[r²SCAN+rVV10] LiSrSb (Pnma), at 300 K: frequency below which heat is carried in 100 nm grains (50%) = 64 cm-1, frequency below which heat is carried in 100 nm grains (90%) = 102 cm-1
[r²SCAN+rVV10] Cu2CrS4 (P-42m), at 300 K: frequency below which heat is carried in 100 nm grains (50%) = 66 cm-1, frequency below which heat is carried in 100 nm grains (90%) = 155 cm-1
[r²SCAN+U] La2CoCrO6 (R-3, No. 148), at T = 300 K: frequency below which heat is carried in 100 nm grains (50%) = 104 cm-1, frequency below which heat is carried in 100 nm grains (90%) = 353 cm-1
[r2SCAN meta-GGA] MgTe6O13 (R-3), at 300 K: frequency below which heat is carried in 100 nm grains (50%) = 36 cm-1, frequency below which heat is carried in 100 nm grains (90%) = 185 cm-1
[r²SCAN+rVV10] wurtzite GaSb (P6_3mc, No. 186), at T = 600 K: frequency below which heat is carried in 100 nm grains (50%) = 56 cm-1, frequency below which heat is carried in 100 nm grains (90%) = 112 cm-1
[r²SCAN+rVV10] PrOI (P4/nmm), at 600 K: frequency below which heat is carried in 100 nm grains (50%) = 67 cm-1, frequency below which heat is carried in 100 nm grains (90%) = 389 cm-1
[r2SCAN meta-GGA] Ga2(SeO3)3 (P63/m), at 600 K: frequency below which heat is carried in 100 nm grains (50%) = 51 cm-1, frequency below which heat is carried in 100 nm grains (90%) = 166 cm-1
[r2SCAN meta-GGA] La3MnInS7 (P6_3, No. 173), at T = 600 K: frequency below which heat is carried in 100 nm grains (50%) = 34 cm-1, frequency below which heat is carried in 100 nm grains (90%) = 82 cm-1
[r2SCAN meta-GGA] PrBi2O4I (P4/mmm, No. 123), at T = 600 K: frequency below which heat is carried in 100 nm grains (50%) = 69 cm-1, frequency below which heat is carried in 100 nm grains (90%) = 302 cm-1
[r²SCAN+rVV10] HgIn4P4S (R3m, No. 160), at T = 600 K: frequency below which heat is carried in 100 nm grains (50%) = 69 cm-1, frequency below which heat is carried in 100 nm grains (90%) = 137 cm-1
[r2SCAN meta-GGA] CdBeS2 (Pna21), at 600 K: frequency below which heat is carried in 100 nm grains (50%) = 48 cm-1, frequency below which heat is carried in 100 nm grains (90%) = 210 cm-1
[r2SCAN meta-GGA] CuMg2(AsO4)2 (P-1, No. 2), at T = 600 K: frequency below which heat is carried in 100 nm grains (50%) = 86 cm-1, frequency below which heat is carried in 100 nm grains (90%) = 252 cm-1
[r2SCAN meta-GGA] SrGa2O4 (P2_1/c, No. 14), at T = 300 K: frequency below which heat is carried in 100 nm grains (50%) = 46 cm-1, frequency below which heat is carried in 100 nm grains (90%) = 210 cm-1
[r2SCAN meta-GGA] TiGeO4 (I-4m2, No. 119), at T = 300 K: frequency below which heat is carried in 100 nm grains (50%) = 141 cm-1, frequency below which heat is carried in 100 nm grains (90%) = 338 cm-1
[r2SCAN meta-GGA] Li5ReO6 (C2/m), at 300 K: frequency below which heat is carried in 100 nm grains (50%) = 89 cm-1, frequency below which heat is carried in 100 nm grains (90%) = 352 cm-1
[r2SCAN meta-GGA] Ba2YBiO6 (C2/m, No. 12), at T = 300 K: frequency below which heat is carried in 100 nm grains (50%) = 86 cm-1, frequency below which heat is carried in 100 nm grains (90%) = 282 cm-1